HISS run on InGaZnO₄ (No. 10), Oᵢ–W_In center, cation-ordered model, 6-fold O-coordinated In site, mean neighbour distance 2.19 Å, spin moment 1 μB at charge +2 and 0 μB at charge +1, higher-energy local minimum at charge +1 (remark: one charge is never the lowest (negative U); such values missed their lab check) finished: classical (Franck-Condon) emission energy for radiative electron capture at charge +2 = 0.77 eV, E_abs for electron photoemission to the conduction band from q = +1 (vertical) = 3.89 eV, vertical emission energy for radiative hole capture at charge state +1 = 0.15 eV, vertical photoionization energy for hole emission from charge state +2 = 3.27 eV
HSE06 run on h-BN (P63/mmc), Mg on B's site, at the measured lattice, charge 0, spin 1/2, about C1 symmetry, nucleus: B with 3 N at 1.41 to 1.47 Å, 3.97 Å from the atom with the most spin finished: ¹¹B nuclear quadrupole coupling eQV_zz/h = 3.64 MHz, ηQ = 0.21, Voronoi spin population of the atom = 0.006 electrons, PAW-sphere s spin population of the atom = 0.001 electrons, atomic p spin population ρp (PAW sphere) = 0.004 electrons
DD-r²SCAN run on zinc-blende GaAs (No. 216), V_Ga–C_As center, total spin moment of 2 μB in the -2 charge state and 1 μB in the -3 charge state (remark: the pair isn't bound at some charges; such values missed their lab check) finished: classical (Franck-Condon) emission energy for radiative electron capture at charge -2 = 0.45 eV, E_abs for electron photoemission to the conduction band from q = -3 (vertical) = 0.78 eV, vertical emission energy for radiative hole capture at charge state -3 = 0.57 eV, vertical photoionization energy for hole emission from charge state -2 = 0.90 eV
PBEsol on HSE06 geometries run on wurtzite AlN (P63mc), Sc on Al's site next to Zr on Al's site, charge -1, spin 1, about Cs symmetry, nucleus: Zr with 5 N at 2.09 to 2.71 Å, part of the defect and with the most spin finished: Voronoi spin population of the atom = 0.769 electrons
HSE06 ΔSCF on r²SCAN geometries run on monoclinic ZrO₂ (No. 14), Ta_Zr–Al_Zr center, charge 0, atom: Al with 6 O at 1.86 to 2.09 Å, part of the defect (remark: such values missed their lab check, which had only other elements) finished: Al 2p core-level binding energy shift relative to substitutional Al on the Zr site in charge state -1 = 0.14 eV
HSE06 ΔSCF on r²SCAN+rVV10 geometries run on OH-terminated amorphous SiO₂ (4.1 OH nm⁻²), Ru atom (bonded to 2 O of the surface) of the adsorbed product of the step O-H* + O-Ru(C5H5)* → (O)2Ru* + CpH (earlier: RuCp2 binds at O-H and loses Cp as CpH), adsorbed at a surface density of 0.69 × 10¹⁴ per cm² (remark: not checked against measurements; one small patch, and a learned potential made the glass; the surface is metastable, as it has a lower form; the product may have lower forms; less sure, as electrons probably drifted into a level that the hole pulls down; about the mean of a spin-split line; functionals disagree widely; less sure for a transition metal in a compound) finished: core-level Ru 3d5/2 binding-energy shift (relative to Ru bonded to 10 C in gaseous RuCp2) = 3.92 eV
harmonic transition-state theory on RPBE//rev-vdW-DF2 run on elementary step HCOOH(ad) → CHOH(ad) + O(ad) on acac-modified Ir(211) (ligand density 1.6 nm⁻²), 1.82 nm² cell, acac: acetylacetonate (remark: the layer has a lower arrangement that the search missed; counts from the reactant's rearranged layer; the top may be too high, as its layer is in a higher form than the reactant's; the search may have missed a lower arrangement of the layer; any barrier to entering the layer is left out) finished: log10(reaction probability per collision from the gas) at 300 °C, site blocking by the layer ignored = -9.7
rev-vdW-DF2 run on Ru(cod)(CO)3 adsorbed on Ru(0001) precovered with 1.3 cod per nm², 1.59 nm² cell, cod: 1,5-cyclooctadiene (remark: this method missed its lab check on clean surfaces; an adsorbed state may be short-lived; a ligand is bound by another atom than usual) finished: adsorption energy penalty vs. the clean surface (positive = weaker binding) = -0.03 eV
PBEsol run on Cu at the coincidence interface of Ir(111) with Ti(0001), one solute atom per 1.02 nm², matched at 16:13 surface cells, rotated by 13.9°, Ti strained by 2.7% and 2.7% (remark: the same calculation in r2SCAN missed its lab check; an idealized interface, with no sites tried inside the Ti; the interface's composition is only metastable; a lower structure may exist; the conductor would break within itself first) finished: ΔW_sep per solute atom (Rice-Wang), solute on the Ti fracture surface, negative for embrittlement = -0.01 eV
r²SCAN+rVV10 run on β-Si₃N₄(0001) (NH₂: 6.0/nm², NH: 6.0/nm²), reaction N-Ta(NH2)2(NMe2)2* + NH3 → N-Ta(NH2)3(NMe2)* + HNMe2 (co-reactant's ligand exchange; following N-H* + Ta(NMe2)5 → N-Ta(NMe2)4* + HNMe2 and then N-Ta(NMe2)4* + NH3 → N-Ta(NH2)(NMe2)3* + HNMe2 and then N-Ta(NH2)(NMe2)3* + NH3 → N-Ta(NH2)2(NMe2)2* + HNMe2; the grafted Ta is bonded to one NH of the surface), simulation box cross-sectional area: 1.50 nm2 finished: saddle-point distance R(H···N) of the bond formed in the reaction = 1.30 angstrom, saddle-point distance R(Ta···N) of the bond formed in the reaction = 2.30 angstrom, TS bond length of the scissile N-H bond = 1.27 angstrom, TS bond length of the scissile Ta-N bond = 2.29 angstrom, lower bound for the imaginary frequency ν‡ at the saddle point = 1069 cm-1
r²SCAN+rVV10 run on hexagonal La₂O₃(0001), originally bare, with an adsorbed HBr density of 0.8 nm⁻², periodic surface cell, 1.20 nm² in area finished: ⟨q_Bader⟩ before modification, surface O sites taking up 1 added H = -1.38 e, mean atoms-in-molecules (AIM) Bader charge after the modification for surface O having 1 added H in its coordination shell = -1.34 e, avg. O-La back bond length, surface before modification, intact bonds, surface O with 1 added H = 2.348 angstrom, mean bond distance from surface O carrying 1 added H to its back-bonded La neighbours, intact bonds, after modification = 2.531 angstrom
r2SCAN run on Si (Fd-3m), W on Si's site at the Frank partial of interstitial type, Burgers vector 1/3⟨111⟩, line along ⟨110⟩, fault plane (111), core structure: 5/7 ring, with every atom fourfold, one defect per 15.4 Å of line (remark: this method missed its lab check) finished: binding energy to the dislocation in charge state 0 (positive = attractive) = 1.52 eV, binding energy to the dislocation in charge state -1 (positive = attractive) = 1.78 eV
LAK on r²SCAN geometries run on InSb (F-43m) at a substitutional Te doping level of 4.5×10²⁰ cm⁻³ (Sb-site dopant fraction x = 3.12%), non-SOC calculation, ordered array of charge-neutral dopants, undoped r2SCAN+rVV10 cell parameters (remark: the same calculation in HSE06 missed its lab check; the sampled k-points may miss some valleys) finished: EF − E_VBM = 1.204 eV, energy upshift ΔE of the fundamental absorption edge = 0.934 eV, electron optical mass = 0.190 m0, ωp (unscreened) = 1.81 eV
r2SCAN run on amorphous Ga-Zn oxide (Ga:Zn = 1:2), O atom (bonded to 2 Ga and 1 Zn; to 2 Ga and 2 Zn without the defect; 2.12 Å from the defect) at interstitial H (charge -1; as a hydroxyl; nearest metals Ga at 2.5 Å, Zn at 2.6 Å, Ga at 2.7 Å, Zn at 2.7 Å and Zn at 2.7 Å) (remark: not checked against measurements; a learned potential made the glass; metals trap two of the electrons, and in HSE06 such forms are almost never as stable as charge +1; without the cell's charged background, about 0.2 eV higher per unit of positive charge; with the core hole its sign may differ) finished: initial-state O 1s core-level binding energy shift relative to the O average in the defect-free film = 0.70 eV, ΔEB(O 1s, initial state) with respect to the same site in the defect-free cell = -0.53 eV
r2SCAN run on a-InGaZnO (In:Ga:Zn = 1:2:1), O atom (bonded to 1 In, 1 Ga and 2 Zn; to 1 In, 1 Ga and 1 Zn without the defect; 3.97 Å from the defect) at interstitial H (charge +1; as a hydroxyl; nearest metals Ga at 2.5 Å, Ga at 2.5 Å, Zn at 2.9 Å, In at 3.0 Å and In at 4.0 Å) (remark: not checked against measurements; a learned potential made the glass; includes a lasting rearrangement of the glass; without the cell's charged background, about 0.2 eV higher per unit of positive charge; with the core hole its sign may differ) finished: initial-state O 1s core-level binding energy shift relative to the O average in the defect-free film = 0.25 eV, ΔEB(O 1s, initial state) with respect to the same site in the defect-free cell = 0.36 eV
optB88-vdW//rev-vdW-DF2 run on Al(CH₃)₂Cl on Al/Sc-terminated Al₃Sc(111) in the presence of preadsorbed bromine (7.7 × 10¹⁴ atoms/cm²), slab area 1.16 × 10⁻¹⁴ cm² per cell (remark: the same calculation in rev-vdW-DF2 missed its lab check on clean surfaces) finished: E_ads (negative if bound) = -0.63 eV
PW6B95-D3(BJ)//ωB97X-D3(BJ) run on gas-phase formation of IrH(acac)(PH₂)(CO)₂ from Ir(acac)(CO)₂ and PH₃ via oxidative addition, acac: acetylacetonate (remark: the same calculation in ωB97M-V missed its lab check on transition metals' reaction enthalpies) finished: enthalpy of reaction at 298 K = -6.7 kJ mol⁻¹
r²SCAN on r²SCAN+rVV10 geometries run on adsorbate-free β-Ga₂O₃(010), surface O atom (bonded to Ga, and to W of the adsorbate; 0.7 Å above the adsorbate-free surface's top heavy atom) beside reacted WF6 (split into F5W (on Ga and O) and F (on Ga)), adsorbed at a surface density of 0.73 × 10¹⁴ per cm² (remark: the surface is metastable, as it has a lower form; other products may be lower) finished: Bader charge on O in the ground state = -1.04 e, final-state partial charge on O from Bader analysis, including the charge of the core hole = -0.66 e
BEEF-vdW on rescaled rev-vdW-DF2 geometries run on Sc_Si in δ-Ni₂Si(100) (Ni termination, depth 3.1 Å), crystal axes b, a, c in order of increasing length (remark: the same calculation in rev-vdW-DF2 missed its lab check on pure metals; run without spin, though it may be magnetic; metastable, as a structure with a displaced host atom lies lower) finished: segregation energy ΔE_seg referenced to a like site 3.5 Å beneath the surface (negative values favour this site) = -0.06 eV
RPBE + transition-state theory with a kT/h prefactor run on Ge-centred dangling bond with Si₂Ge back-bonds near the SiO₂/Si₀.₇₅Ge₀.₂₅(001) interface with Si₀.₇₅Ge₀.₂₅ at its own relaxed lattice constant, 1.4 Å into the Si0.75Ge0.25 from interface 1, total charge 0, reaction: Ge• + H2O → Ge-OH + H (remark: one path at one site in one model; the released atom ends up bonded, not free; more than one step, with one saddle converged; not checked against measurements) finished: log10 of the ZPE-corrected forward rate constant in s⁻¹ at 125 °C = -2.1, log10 of the ZPE-corrected forward rate constant in s⁻¹ at 400 °C = 4.3
r²SCAN+rVV10 run on a single Ru adatom on Ag(111) under 3% of biaxial tension (remark: this method missed its lab check on metal adatoms) finished: ΔE_ads from the free atom (negative = exothermic) = -2.699 eV
B3LYP-D4/C-PCM run on rupture of the Si–N bond of Si(NHSiH₃)F₂-NHSiH₃ (a molecular model of silicon nitride) by the OH⁻ anion together with the N(CH₃)₄⁺ cation in water, with 3 extra water molecules treated explicitly, 1 mol L⁻¹ preassembled etchant, via an associative pathway (remark: this method missed its lab check; ωB97M-V's Si-N barriers are far below those from measured etch rates) finished: Gibbs free energy increase at 25 °C between the two points that define the ωB97M-V barrier = 48.4 kJ mol⁻¹
PBE0-D3(BJ) on r²SCAN+rVV10 geometries run on Si-rich hydrogenated amorphous silicon nitride (a-SiN:H, 13 at.% H, Si₅₂N₅₆H₁₆ supercell), reaction Si-H + HBr → Si-Br + H2 of one molecule with one Si-H bond, at one 1.5 Å bond picked for a low transition state and for a low product, with the attacked Si bonded to 1 H, 2 N and 1 Si, and the leaving H to 1 Si (remark: barely checked against measurements; the glass is a bond-switching model; probably about 0.2 eV too low, to judge by coupled cluster on molecules) finished: reaction barrier measured from the free molecule and the empty glass = -0.09 eV, reaction barrier measured from the molecule's most stable state beside the bond = 0.32 eV
harmonic transition-state theory on RPBE//rev-vdW-DF2 run on reaction Ru(Cp)* → Ru* + (Cp)* on Al/Ru-terminated RuAl(110) (remark: a much lower path may exist; DFT didn't follow the whole path) finished: log10 of the rate constant of the forward reaction in s⁻¹ at 200 °C = -8.2, log10 of the rate constant of the forward reaction in s⁻¹ at 300 °C = -4.6, log10 of the rate constant of the forward reaction in s⁻¹ at 400 °C = -2.1, log10 of the reverse rate constant in s⁻¹ at 300 °C, per site at unit coverages = 7.5
DD-RSH-CAM run on rock-salt PbSe, Naᵢ (remark: a lower state may be missing; this method missed its lab check) finished: highest thermodynamically stable charge state = 1 e, lower end of the stable charge-state range = 0.00 e
r²SCAN with HSE06 band edges run on zinc-blende AlP (No. 216), Er_Al, chemical potentials referenced to the elemental phases (remark: the guest's 4f shell is frozen; not checked against measurements) finished: formation energy with the Fermi level at midgap = 0.01 eV, equilibrium charge state for a mid-gap Fermi level = 0.00 e
r²SCAN-D4//ωB97X-D3(BJ) run on gas-phase dissociative electron attachment e⁻ + ScCp2H → ScCp2⁻ + H (remark: not checked against measurements; a ground state's spin is unsure) finished: 0 K thermochemical limit for the reaction = 2.59 eV
LAK on r²SCAN geometries run on a-InGaZnO (In:Ga:Zn = 4:2:3), In atom (neighbours O at 2.02, 2.06, 2.14, 2.15 and 2.25 Å; nearest metal In at 3.26 Å; 4.81 Å from the defect) at an O vacancy with one H 3.5 Å away (charge 0; as H on metal; the missing O was bonded to 1 In, 1 Ga and 2 Zn; the metals nearest to the vacant site are In at 1.7 Å, In at 2.2 Å, In at 2.3 Å, Zn at 2.9 Å and Ga at 3.4 Å) (remark: not checked against measurements; a learned potential made the glass; the isotropic part lacks core polarization; this form is never the stable one in HSE06) finished: isotropic hyperfine constant A_iso of ¹¹⁵In = 68.9 MHz, ¹¹⁵In hyperfine coupling tensor principal component (smallest in magnitude) = 66.4 MHz, ¹¹⁵In A-tensor principal value (middle by absolute value) = 66.6 MHz, ¹¹⁵In hyperfine interaction along the principal axis of strongest coupling = 73.7 MHz
r2SCAN run on alpha-Al₂O₃, Re_Al, charge +4, atom: Re with 6 O at 1.82 to 1.94 Å, part of the defect finished: ground-state Bader charge of Re = 2.95 e
r2SCAN run on a-InGaZnO (In:Ga:Zn = 5:1:3), O atom (bonded to 2 In and 2 Zn; 3.14 Å from the defect) at an O vacancy holding one H (charge +1; as H on metal; the missing O was bonded to 2 In and 2 Zn; nearest metals Zn at 1.9 Å, Zn at 2.0 Å, In at 2.2 Å, In at 2.4 Å and Ga at 3.3 Å) (remark: not checked against measurements; a learned potential made the glass; without the cell's charged background, about 0.2 eV higher per unit of positive charge; with the core hole its sign may differ) finished: initial-state O 1s core-level binding energy shift relative to the O average in the defect-free film = -0.22 eV, ΔEB(O 1s, initial state) with respect to the same site in the defect-free cell = -0.05 eV
PBEsol on r²SCAN+rVV10 geometries run on free-standing wz-GaN(0001) (bulk space group P6_3mc, thickness of 6 cation layers), 2×2 supercell, 4 OH⁻ adsorbed on the positive surface and as many H⁺ on the negative surface per 35 Å² cell (remark: not checked against measurements; the relaxation didn't fully converge; unsure, as the film's gap is nearly or fully closed in r2SCAN+rVV10; sensitive to the arrangement of H) finished: difference in vacuum energy level, positively poled face minus negatively poled face = 2.23 eV
HSE06+D3(BJ) run on interstitial H near the interface of amorphous Al2O3 on SnO(001), 0.0 Å into SnO from interface 1, bonded to 1 O in charge state +1 and to 1 Sn in charge state -1 (remark: one site in one model; a metastable level; includes a wider rearrangement of the stack; the H stays a proton, with its electrons on the stack's own atoms; this method missed its lab check; includes rebonding) finished: mass-weighted atomic displacement on charge capture or emission, ΔQ (0/-1) = 13.9 amu^½ Å